Simulation summary

Q: What does r2SCAN give for intermetallic Mg₂ZrIn₄Sn (I4/mmm, no. 139)?
A: The reflectance (450 nm) is 70 %, the reflectance (550 nm) is 72 %, the reflectance (633 nm) is 71 % and the reflectance (650 nm) is 70 %.

Q: What does r2SCAN give for Ca3Zn8Al3 (Immm)?
A: The reflectance (450 nm) is 68 %, the reflectance (550 nm) is 68 %, the reflectance (633 nm) is 69 % and the reflectance (650 nm) is 69 %.

Task: estimate the r2SCAN+rVV10 result for barium silver telluride (Ba₂AgTe₄) (P4̄m2, no. 115).
Answer: reflectance (450 nm) 18 %, reflectance (550 nm) 12 %, reflectance (633 nm) 58 % and reflectance (650 nm) 61 %

Q: What does r2SCAN give for lanthanum rhodium gallium phosphide (La₂Rh₄GaP₃) (P4̄m2, no. 115)?
A: The reflectance (450 nm) is 43 %, the reflectance (550 nm) is 41 %, the reflectance (633 nm) is 50 % and the reflectance (650 nm) is 50 %.